trigonal AgC2N3 in P3121, +6.75% shear strain between [0001] and [11-20] | DFT (r2SCAN) | energy relative to the unstrained cell 0.579 meV/atom | shear stress 0.179 GPa
monoclinic SrGa₄O₇ in C2/c, uniaxially strained by +0.8% along [001] | MACE-MPA-0+D3(BJ) (machine-learned potential) | energy relative to the unstrained cell 0.360 meV/atom | uniaxial stress, positive in tension 0.993 GPa
monoclinic CuNbO₃ in C2/m, under biaxial strain of +1.6% in the (001) plane | DFT-PBEsol | energy relative to the unstrained cell 1.957 meV/atom | mean in-plane stress, positive in tension 1.436 GPa
zinc blende magnesium selenide in F-43m, under biaxial strain of -1.5% in the (001) plane | DFT-PBEsol | energy relative to the unstrained cell 1.570 meV/atom | mean in-plane stress, positive in tension -0.655 GPa
orthorhombic InGa₃P₃As in Amm2, uniaxially strained by +0.5% along [001] | DFT-PBEsol | energy relative to the unstrained cell 0.138 meV/atom | uniaxial stress, positive in tension 0.404 GPa
RbAg3Te2 in P-3m1, +1.6% biaxial strain in the (0001) plane | DFT-PBEsol | energy relative to the unstrained cell 1.301 meV/atom | mean in-plane stress, positive in tension 0.368 GPa
ZnGa2SeSTe2 in P1, -1% biaxial strain in the (100) plane | DFT-PBEsol | energy relative to the unstrained cell 1.199 meV/atom | mean in-plane stress, positive in tension -0.754 GPa
monoclinic RbAsS₂ in Cc, under biaxial strain of +2% in the (010) plane | SevenNet-0 (machine-learned potential) | energy relative to the unstrained cell 2.225 meV/atom | mean in-plane stress, positive in tension 0.485 GPa
orthorhombic Mg₄NiRh in Cmmm, ε_biax = -3% in the (010) plane, all other strains zero | PET-OMat-S (machine-learned potential) | energy relative to the unstrained cell 15.20 meV/atom | mean in-plane stress, positive in tension -5.190 GPa
trigonal Ge₃Si in P3m1, under biaxial strain of +1% in the (0001) plane | DFT-PBEsol | energy relative to the unstrained cell 2.487 meV/atom | mean in-plane stress, positive in tension 1.800 GPa
rhombohedral silicon phosphide in R3m, uniaxially strained by +2% along [1-100] | r2SCAN+D3(BJ) | energy relative to the unstrained cell 4.461 meV/atom | uniaxial stress, positive in tension 3.539 GPa
cubic zinc selenide, uniaxially strained by -3% along [111] | Stillinger-Weber (force field) | energy relative to the unstrained cell 4.940 meV/atom | uniaxial stress, positive in tension -2.306 GPa